{"compound": "GaN with an amorphous Al₀.₇La₀.₃O₀.₉₁N₀.₃₉ overlayer", "method": "dielectric-dependent PBE0", "remark": "a learned potential made the glass", "calculated energy gap of the insulator [eV]": 4.72}
{"compound": "Zn2Cr7Se3S6", "space_group": "P-31m", "system": "(2-1-12) surface", "method": "r²SCAN", "WF [eV]": 4.16}
{"compound": "rhombohedral Al₂O₃ (011̄2)/InPO₄ (010) heterostructure", "method": "r2SCAN+rVV10 with HSE06 band edges", "ΔEv (Al₂O₃ relative to InPO₄) [eV]": 2.00, "ΔEc (Al₂O₃ relative to InPO₄) [eV]": 5.66}
{"compound": "CuBS₂ (101) contacted by W₅Si₃ (101)", "method": "r2SCAN+rVV10 with HSE06 band edges", "remark": "this method failed a lab check: a barrier's change between two metals on one substrate", "ΦBn [eV]": 1.70, "ΦBp [eV]": 1.04}
{"compound": "MgS (100)/LaBr₃ (101̄1) interface", "method": "r2SCAN+rVV10", "work of separation [J m-2]": 0.233, "d_min (film–substrate) [Å]": 2.78, "interface dipole Δ [eV]": -0.310}
{"compound": "Hf₂ReZn", "space_group": "Fm3̄m, No. 225", "method": "r²SCAN", "average volume per atom [Å^3/atom]": 17.7}
{"compound": "SrCl₂ (111)/YCuS₂ (100) interface", "method": "r2SCAN+rVV10", "work of separation [J m-2]": 0.647, "d_min (film–substrate) [Å]": 2.60, "interface dipole Δ [eV]": -0.449}
{"compound": "Al0.1875Ga0.8125N/Al0.875Ga0.125N on Al0.1875Ga0.8125N(0001)", "method": "HSE06 with spin–orbit coupling", "ΔEc (Al₀.₈₇₅Ga₀.₁₂₅N relative to Al₀.₁₈₇₅Ga₀.₈₁₂₅N) [eV]": 0.906, "calculated bandgap of Al₀.₁₈₇₅Ga₀.₈₁₂₅N [eV]": 3.60, "calculated bandgap of Al₀.₈₇₅Ga₀.₁₂₅N [eV]": 4.90}
{"compound": "P42/mnm SnO2(100) on C2/c GdNbO4(110)", "method": "r2SCAN+rVV10", "work of separation [J m-2]": 1.39, "d_min (film–substrate) [Å]": 2.04, "interface dipole Δ [eV]": 2.13}
{"compound": "hexagonal Si₃N₄ (112̄0)/BaO (100) heterostructure, coincidence cell 2", "method": "r2SCAN+rVV10 with HSE06 band edges", "ΔEv (Si₃N₄ relative to BaO) [eV]": 0.149, "ΔEc (Si₃N₄ relative to BaO) [eV]": 2.71}
{"compound": "YGaO3/PbTiO3 on CaTiO3(001)", "method": "a dielectric-dependent hybrid with spin–orbit coupling", "remark": "this method failed a lab check: barrier for electrons", "ΔEc (PbTiO₃ relative to YGaO₃) [eV]": -2.47}
{"compound": "AlGaN₂ (110) [wurtzite (10-10)]/MnF₂ (100) interface, coincidence cell 2", "method": "r2SCAN+rVV10", "work of separation [J m-2]": 2.20, "d_min (film–substrate) [Å]": 1.73, "interface dipole Δ [eV]": -1.22}